Simulation summary

When In3Pt4CaSr2 (space group P-4m2) is calculated with DFT-r2SCAN, the reflection dip wavelength λ_dip is 450 nm and the reflectance at the dip minimum is 38 %.